Computed values

Hf2Ta2C3N (Pmmm, #47), neutral missing Hf atom (next to 4 C and 2 N), 32-atom cell, chemical potentials of the pure elements
functional: PET-MAD-S 1.6 (machine-learned potential)
defect formation energy: 5.6 eV

Ga3As2Sb (P-4m2), neutral Ga-on-As antisite (site 1 of 3), 24-atom cell, from the pure elements
functional: MACE-MPA-0 (machine-learned potential)
defect formation energy: 1.1 eV

Sn3GeO8 (Cm), neutral Sn vacancy (site 2 of 3), 36-atom cell, from the pure elements
functional: PBEsol
defect formation energy: 11.6 eV

YIr6Ge3Si (P-6m2, #187), neutral missing Ir atom (12-fold site), 33-atom cell, chemical potentials of the pure elements
functional: LDA
remark: doubtful: it includes the strain energy of another functional's geometry
defect formation energy: 1.4 eV

NbWS3Te (Pm, #6), neutral Nb on the W site, 36-atom cell, chemical potentials of the pure elements
functional: HSE06+D3(BJ)
remark: doubtful: it includes the strain energy of another functional's geometry
defect formation energy: -1.1 eV

Nb5W (Cmmm, #65), neutral W on the Nb site (next to 8 Nb), supercell of 24 atoms, under niobium-rich conditions
functional: HSE06
remark: doubtful: it includes the strain energy of another functional's geometry
defect formation energy: 0.0 eV

Nb2CSSe, neutral missing S atom in a sheet, 35-atom cell, chemical potentials of the pure elements
functional: LDA
remark: doubtful: it includes the strain energy of another functional's geometry
defect formation energy: 2.4 eV

ordered HfAs0.5P0.5 (P63/mmc, #194), neutral As on the P site, 32-atom cell, chemical potentials of the pure elements
functional: PBEsol
defect formation energy: 0.9 eV

TiNi2Si2 (I4/mmm, #139), neutral C interstitial, 25-atom cell, chemical potentials of the pure elements
functional: PBEsol
defect formation energy: 1.8 eV

Y2ScAlN4 (I-4, #82), neutral Sc on the Y site (site 1 of 2), 40-atom cell, chemical potentials of the pure elements
functional: OFR2
remark: doubtful: it includes the strain energy of another functional's geometry
defect formation energy: -0.2 eV

V4Cr2Mn3 (P-3m1), neutral V vacancy (next to 3 Cr, 7 Mn and 4 V), 36-atom cell, from the pure elements
functional: PBEsol
defect formation energy: 3.3 eV

BaNi4Au8 (I4/mmm), neutral O interstitial, 26-atom cell, from the pure elements
functional: PBEsol
remark: doubtful: it relaxed to a cell whose proportions differ from the given one's by over 8%
defect formation energy: 0.0 eV

YScCu (I4mm, #107), neutral Y on the Sc site, 27-atom cell, chemical potentials of the pure elements
functional: r²SCAN+SOC
remark: doubtful: it includes the strain energy of another functional's geometry
defect formation energy: 0.1 eV

IrRh4Al5 (P4/mmm, #123), neutral missing Al atom (site 3 of 3), 40-atom cell, chemical potentials of the pure elements
functional: r2SCAN
defect formation energy: 2.4 eV

V2Mo (Fd-3m), neutral V-on-Mo antisite, 24-atom cell, Mo-rich
functional: rSCAN
remark: doubtful: it includes the strain energy of another functional's geometry
defect formation energy: 0.0 eV

HfTa3C4 (Cmmm, #65), neutral missing C atom (next to 1 Hf and 5 Ta), 32-atom cell, chemical potentials of the pure elements
functional: r²SCAN-L
remark: doubtful: it includes the strain energy of another functional's geometry
defect formation energy: 0.9 eV

HfTiGe2O8 (Imm2), neutral O vacancy (site 2 of 4), 24-atom cell, from the pure elements
functional: HSE06
remark: doubtful: it includes the strain energy of another functional's geometry
defect formation energy: 4.5 eV

Cu4In3Sn (Pmm2, #25), neutral In on the Sn site, 32-atom cell, chemical potentials of the pure elements
functional: SevenNet-0 (machine-learned potential)
defect formation energy: 0.0 eV

Sc3ZrO (Pm-3m, #221), neutral Sc on the Zr site, 35-atom cell, chemical potentials of the pure elements
functional: HSE06
remark: doubtful: it includes the strain energy of another functional's geometry
defect formation energy: -0.3 eV

Hf5Fe2Au (I4/mcm, #140), neutral missing Hf atom (14-fold site), 32-atom cell, chemical potentials of the pure elements
functional: optB86b-vdW
remark: doubtful: it includes the strain energy of another functional's geometry
defect formation energy: 2.3 eV

ordered AlP0.8As0.2 (Cm, #8), neutral P on the As site, 50-atom cell, chemical potentials of the pure elements
functional: WC
remark: doubtful: it includes the strain energy of another functional's geometry
defect formation energy: -0.3 eV

Ca9Sn3O2 (P-3m1, #164), neutral missing O atom, 28-atom cell, chemical potentials of the pure elements
functional: r²SCAN+D3(BJ)-ATM
remark: doubtful: it includes the strain energy of another functional's geometry
defect formation energy: 7.1 eV

LaGa6Al (P4/mmm, #123), neutral H interstitial, 32-atom cell, chemical potentials of the pure elements
functional: HSE06
remark: doubtful: it includes the strain energy of another functional's geometry
defect formation energy: 0.9 eV

CsRbLa2O4 (P-6m2, #187), neutral Rb on the Cs site, 32-atom cell, chemical potentials of the pure elements
functional: LDA
remark: doubtful: it includes the strain energy of another functional's geometry
defect formation energy: 0.0 eV

LaCu10In (Pmmm, #47), neutral missing Cu atom (site 3 of 5), 24-atom cell, chemical potentials of the pure elements
functional: PET-OMat-S (machine-learned potential)
defect formation energy: 0.7 eV

Mg14YSn (P-6m2, #187), neutral missing Mg atom (next to 12 Mg), 32-atom cell, chemical potentials of the pure elements
functional: rMS-RPBEl
remark: doubtful: it includes the strain energy of another functional's geometry
defect formation energy: 1.1 eV

CaPt3P (C2/m, #12), neutral missing Pt atom (9-fold site), 30-atom cell, chemical potentials of the pure elements
functional: HSE06
remark: doubtful: it includes the strain energy of another functional's geometry
defect formation energy: 1.0 eV

SrCaNI (P-6m2, #187), neutral missing Sr atom, 32-atom cell, chemical potentials of the pure elements
functional: vdW-DF-cx
remark: doubtful: it includes the strain energy of another functional's geometry
defect formation energy: 5.2 eV

CoAl6Ge2 (P31m, #157), neutral Al on the Ge site, 27-atom cell, chemical potentials of the pure elements
functional: HSE06
remark: doubtful: it includes the strain energy of another functional's geometry
defect formation energy: 0.2 eV

Sn2Si9C (P3m1, #156), neutral missing Si atom (site 1 of 9), 36-atom cell, chemical potentials of the pure elements
functional: r²SCAN+SOC
remark: doubtful: a label or description may not fit the structure that was computed
defect formation energy: 1.1 eV

TiNb15 (Pm-3m, #221), neutral missing Nb atom (site 4 of 4), supercell of 32 atoms, under niobium-rich conditions
functional: rMS-RPBEl
remark: doubtful: it includes the strain energy of another functional's geometry
defect formation energy: 2.7 eV

Ca3Sn (P63/mmc, #194), neutral Sn self-interstitial, supercell of 24 atoms, under tin-rich conditions
functional: r2SCAN
defect formation energy: -0.4 eV